First-principles data

1. Pb₄GeTe₅ (112̄0) (R3̄m), slab thickness = 6.7 Å: DFT-r2SCAN (remark: doubtful: the gap is so narrow that the bands may be crossed or inverted) calculated band gap 0.0 eV
2. Y₆ZnSe₅ (C2/m): r2SCAN+SOC (remark: doubtful: it includes the strain energy of another functional's geometry) formation energy -1.8 eV per atom